compound, space group, case, functional, remark, diffusion activation energy at constant vacancy concentration [eV]
RhAl (rhodium aluminide), #221, "niobium diffusion by exchange with a vacancy, replacing aluminum, with an aluminum-site vacancy as its partner", optB86b-vdW on r2SCAN geometries, the same calculation in r2SCAN missed its lab check, 2.72